First-principles data

With transition-state theory on PBEsol with r²SCAN+rVV10's prefactor, we obtain for a single Ru adatom on monolayer WSe2 (remark: the same calculation in r2SCAN+rVV10 missed its lab check on barriers) a jump rate per path along the easiest diffusion direction at 25 °C of 7.6e-08 s⁻¹, a jump rate per path along the easiest diffusion direction at 100 °C of 0.00091 s⁻¹, a jump rate per path along the easiest diffusion direction at 250 °C of 41 s⁻¹ and a jump rate per path along the easiest diffusion direction at 400 °C of 15000 s⁻¹.